compound & space group & method & D(E) averaged from about 0.4 eV below to about 0.4 eV above EF [states/eV per atom] \\
\hline
ZnMoSe4 & P2/c, no. 13 & LDA & 0.504 \\
ZrSi (zirconium monosilicide) & P2_1/m, no. 11 & optB86b-vdW & 0.343 \\